Simulation summary

Task: estimate the PET-MAD-S 1.6 (machine-learned potential) result for a neutral Ga-on-Sb antisite (site 3 of 6) in Ga5AlSb6 [Pm] (24-atom cell, from the pure elements).
Answer: formation energy E_f 1.47 eV

Task: estimate the GGA-PBEsol result for a neutral vanadium self-interstitial in CoVSi [R-3m] (24-atom cell, from the pure elements).
Answer: formation energy E_f -0.81 eV

Q: What does DFT-LDA give for a neutral arsenic-on-antimony antisite defect (As(Sb)) (site 4 of 4) in In8PAs3Sb4 [Pm] (32-atom cell, from the pure elements) (remark: doubtful: it includes the strain energy of another functional's geometry)?
A: The formation energy E_f is -0.05 eV.

Q: What does BEEF-vdW give for a neutral Sn vacancy (5-fold site) in Ca2Pt4ZnSn3 [P-4m2] (30-atom cell, from the pure elements) (remark: doubtful: it includes the strain energy of another functional's geometry)?
A: The formation energy E_f is 0.93 eV.

Task: estimate the r2SCAN+SOC result for a neutral vacant platinum site (Vac(Pt)) in Pt2RhSc [P4/mmm] (32-atom cell, from the pure elements).
Answer: formation energy E_f 2.51 eV

Q: What does BEEF-vdW give for a neutral vacant bismuth site (Vac(Bi)) (next to 6 Cu) in Bi2Sn4Cu5Au [P3m1] (36-atom cell, from the pure elements) (remark: doubtful: it includes the strain energy of another functional's geometry)?
A: The formation energy E_f is 0.84 eV.

Q: What does MACE-MPA-0 (machine-learned potential) give for a neutral sodium-on-tantalum antisite defect (Na(Ta)) in Ta2BaNaO6 [Cmmm] (30-atom cell, from the pure elements)?
A: The formation energy E_f is 2.66 eV.

Q: What does GGA-PBEsol give for a neutral oxygen self-interstitial (O(i)) in Zn7CdO8 [P3m1] (48-atom cell, from the pure elements)?
A: The formation energy E_f is 1.40 eV.